## NbIrTi6Sr16O32 (space group P-1, triclinic)
DD-r2SCANH with spin-orbit coupling results
theoretical bandgap: 2.40 eV

## orthorhombic calcium titanate
DD-r2SCANH results
theoretical bandgap: 4.32 eV
experimental value: band gap 3.49 eV (perovskite, commercial sample)

## ZnTa2O6 (space group Pbcn)
r2SCANh results
theoretical bandgap: 4.43 eV
experimental value: band gap 4.36 eV

## Cd2MgSe3 (space group Cmc2_1, orthorhombic)
r2SCAN+rVV10 results
theoretical bandgap: 1.79 eV

## Nb4SnSrO12 (space group P-1, triclinic)
DFT-HSE06 results
theoretical bandgap: 2.91 eV

## Co2Mg7O9 (space group Cmmm, orthorhombic)
DFT-HSE06 results
theoretical bandgap: 4.43 eV

## CsAc3Sb2S2 (space group R-3m)
DFT-HSE06 results
theoretical bandgap: 0.83 eV

## BiPb2TlCs4F12 (space group R-3, rhombohedral)
PBE0 results
theoretical bandgap: 5.35 eV